DFT results

r2SCAN+rVV10, quasi-harmonic to first order run on orthorhombic Te2Cl in Pnma finished: average linear CTE at 300 K (r2SCAN) = 22.4 ×10⁻⁶ K⁻¹, Grüneisen γ (300 K, r²SCAN) = 1.06, isochoric temperature derivative of pressure at 300 K from r2SCAN = 1.37 MPa/K
r2SCAN, quasi-harmonic to first order run on trigonal CaLaAu2Ge2 in P-3m1 finished: average linear CTE at 300 K (r2SCAN) = 11.6 ×10⁻⁶ K⁻¹, mean linear CTE (300–1000 K, r2SCAN) = 11.7 ×10⁻⁶ K⁻¹, Grüneisen γ (300 K, r²SCAN) = 1.26
r2SCAN, quasi-harmonic to first order run on tetragonal Sr2NiSiO5 in P4/mmm finished: average linear CTE at 300 K (r2SCAN) = 10.6 ×10⁻⁶ K⁻¹, mean linear CTE (300–1000 K, r2SCAN) = 12.4 ×10⁻⁶ K⁻¹, Grüneisen γ (300 K, r²SCAN) = 1.89, isochoric temperature derivative of pressure at 300 K from r2SCAN = 5.46 MPa/K
r2SCAN, quasi-harmonic to first order run on tetragonal NaGa4 in I4/mmm finished: average linear CTE at 300 K (r2SCAN) = 21.1 ×10⁻⁶ K⁻¹, Grüneisen γ (300 K, r²SCAN) = 1.54, isochoric temperature derivative of pressure at 300 K from r2SCAN = 3.13 MPa/K